## C11H11ClN2O6S (space group P-1)
r2SCAN+rVV10 results
2p-projected electron count per N site in the occupied bands: 3.6
centroid of the occupied N 2p PDOS (E_VBM = 0): -6.06 eV
3p-projected electron count per S site in the occupied bands: 1.5
centroid of the occupied S 3p PDOS (E_VBM = 0): -7.36 eV
3p-projected electron count per Cl site in the occupied bands: 1.4
centroid of the occupied Cl 3p PDOS (E_VBM = 0): -7.62 eV

## Ca5Ga6 (space group #65)
r²SCAN results
4s-projected electron count per Ga site in the occupied bands: 1.3
occupied Ga 4s band center relative to the Fermi level: -6.14 eV
4p-projected electron count per Ga site in the occupied bands: 2.8
occupied Ga 4p band center relative to the Fermi level: -1.84 eV

## La6In2NF (space group Fm-3m)
r2SCAN+rVV10 results
5p-projected electron count per In site in the occupied bands: 2.2
occupied In 5p band center relative to the Fermi level: -1.43 eV
2p-projected electron count per N site in the occupied bands: 3.8
occupied N 2p band center relative to the Fermi level: -3.80 eV
2p-projected electron count per F site in the occupied bands: 5.3
occupied F 2p band center relative to the Fermi level: -8.92 eV

## Cr5O2(PO4)2 (space group P-1)
r2SCAN+U results
3d-projected electron count per Cr site in the occupied bands: 4.4
centroid of the occupied Cr 3d PDOS (E_VBM = 0): -1.59 eV
3p-projected electron count per P site in the occupied bands: 1.1
centroid of the occupied P 3p PDOS (E_VBM = 0): -7.60 eV
2p-projected electron count per O site in the occupied bands: 5.1
centroid of the occupied O 2p PDOS (E_VBM = 0): -5.24 eV

## Pd3CuGa4 (space group #146)
r²SCAN results
4d-projected electron count per Pd site in the occupied bands: 9.3
occupied Pd 4d band center relative to the Fermi level: -3.96 eV
3d-projected electron count per Cu site in the occupied bands: 9.7
occupied Cu 3d band center relative to the Fermi level: -3.66 eV
4s-projected electron count per Ga site in the occupied bands: 1.1
occupied Ga 4s band center relative to the Fermi level: -7.09 eV

## Cu2Co3PdSe8 (space group #160)
r²SCAN results
4p-projected electron count per Se site in the occupied bands: 4.4
occupied Se 4p band center relative to the Fermi level: -3.83 eV

## V2CoPt3 (space group #65)
r²SCAN results
3d-projected electron count per V site in the occupied bands: 3.8
occupied V 3d band center relative to the Fermi level: -2.10 eV
3d-projected electron count per Co site in the occupied bands: 7.7
occupied Co 3d band center relative to the Fermi level: -2.61 eV
5d-projected electron count per Pt site in the occupied bands: 8.9
occupied Pt 5d band center relative to the Fermi level: -4.25 eV

## TlFeMo2O8 (space group #62)
r2SCAN+U results
4d-projected electron count per Mo site in the occupied bands: 3.4
centroid of the occupied Mo 4d PDOS (E_VBM = 0): -3.67 eV
2p-projected electron count per O site in the occupied bands: 4.8
centroid of the occupied O 2p PDOS (E_VBM = 0): -2.09 eV

## Ca2Au3ZnAl4 (space group #115)
r²SCAN results
5d-projected electron count per Au site in the occupied bands: 9.6
occupied Au 5d band center relative to the Fermi level: -5.56 eV
3d-projected electron count per Zn site in the occupied bands: 10
occupied Zn 3d band center relative to the Fermi level: -7.64 eV
3p-projected electron count per Al site in the occupied bands: 2.7
occupied Al 3p band center relative to the Fermi level: -3.03 eV

## CaAg3In2 (space group #194)
r²SCAN results
4d-projected electron count per Ag site in the occupied bands: 9.8
occupied Ag 4d band center relative to the Fermi level: -5.22 eV
5s-projected electron count per In site in the occupied bands: 1.5
occupied In 5s band center relative to the Fermi level: -5.50 eV
5p-projected electron count per In site in the occupied bands: 2.5
occupied In 5p band center relative to the Fermi level: -2.78 eV

## HfPd9In2 (space group #123)
r²SCAN results
5d-projected electron count per Hf site in the occupied bands: 2.7
occupied Hf 5d band center relative to the Fermi level: -3.05 eV
4d-projected electron count per Pd site in the occupied bands: 9.3
occupied Pd 4d band center relative to the Fermi level: -2.63 eV
5s-projected electron count per In site in the occupied bands: 1.2
occupied In 5s band center relative to the Fermi level: -5.72 eV

## BaHgGeS4 (space group #40)
r2SCAN+rVV10 results
5p-projected electron count per Ba site in the occupied bands: 6.0
centroid of the occupied Ba 5p PDOS (E_VBM = 0): -11.84 eV
5d-projected electron count per Hg site in the occupied bands: 9.9
centroid of the occupied Hg 5d PDOS (E_VBM = 0): -6.09 eV
4s-projected electron count per Ge site in the occupied bands: 1.2
centroid of the occupied Ge 4s PDOS (E_VBM = 0): -9.99 eV

## Nb3Ni6Al2 (space group Im-3m)
r²SCAN results
4d-projected electron count per Nb site in the occupied bands: 4.3
occupied Nb 4d band center relative to the Fermi level: -2.39 eV
3d-projected electron count per Ni site in the occupied bands: 8.8
occupied Ni 3d band center relative to the Fermi level: -2.50 eV
3p-projected electron count per Al site in the occupied bands: 2.5
occupied Al 3p band center relative to the Fermi level: -3.74 eV

## ZrNb2Sb (space group #63)
r²SCAN results
5p-projected electron count per Sb site in the occupied bands: 3.5
occupied Sb 5p band center relative to the Fermi level: -3.95 eV

## La12Co5Pd (space group #12)
r2SCAN+rVV10 results
5d-projected electron count per La site in the occupied bands: 2.2
occupied La 5d band center relative to the Fermi level: -1.59 eV
4f-projected electron count per La site in the occupied bands: 0.2
occupied La 4f band center relative to the Fermi level: -1.43 eV
3d-projected electron count per Co site in the occupied bands: 8.0
occupied Co 3d band center relative to the Fermi level: -1.67 eV

## Pt8Cu2Au (space group #12)
r²SCAN results
5d-projected electron count per Pt site in the occupied bands: 9.0
occupied Pt 5d band center relative to the Fermi level: -3.21 eV
3d-projected electron count per Cu site in the occupied bands: 9.7
occupied Cu 3d band center relative to the Fermi level: -2.25 eV
5d-projected electron count per Au site in the occupied bands: 9.6
occupied Au 5d band center relative to the Fermi level: -4.52 eV